Calculated properties

crystal  space group  method  cell volume per atom [Å³/atom]
BaAg4Te3  Cmcm  r2SCAN+rVV10  27.7